Simulation summary

Within transition-state theory on ωB97M-V//r2SCAN+rVV10, the reaction H2(g) + Cl* → H* + HCl(g) (exchange with a surface group; the two bonds swap partners) at a surface Si atom on Cl-covered Si(110) (1.25 nm² cell) (remark: not checked against measurements; a higher saddle may lie on the way; includes the strain of a crowded layer) is found to have a log10 r (r in s⁻¹ per free site), from the gas phase at 1 Torr and 400 °C of -11.6, a log10 r (r in s⁻¹ per free site), from the gas phase at 1 Torr and 600 °C of -8.0, a log10 r (r in s⁻¹ per free site), from the gas phase at 1 Torr and 800 °C of -5.8 and a log10 r (r in s⁻¹ per free site), from the gas phase at 1 Torr and 1000 °C of -4.2. Within transition-state theory on ωB97M-V//r2SCAN+rVV10, the reaction O-GaMe2* + H2O → O-GaMe(OH)* + CH4 (co-reactant's ligand exchange; following O-H* + GaMe3 → O-GaMe2* + CH4; the grafted Ga is bonded to one O and one OH of the surface) on OH-terminated α-cristobalite SiO2(101), 4.9 single SiOH/nm² (1.63 nm² cell) (remark: r2SCAN+rVV10 missed its lab check on barriers) is found to have a log10 r (r in s⁻¹ per free site), from the gas phase at 1 Torr and 100 °C of -5.9, a log10 r (r in s⁻¹ per free site), from the gas phase at 1 Torr and 200 °C of -4.4, a log10 r (r in s⁻¹ per free site), from the gas phase at 1 Torr and 300 °C of -3.4, a log10 r (r in s⁻¹ per free site), from the gas phase at 1 Torr and 400 °C of -2.7, a log10(k/s⁻¹) from the adsorbed state at 100 °C of -5.9 and a log10(k/s⁻¹) from the adsorbed state at 200 °C of -2.2.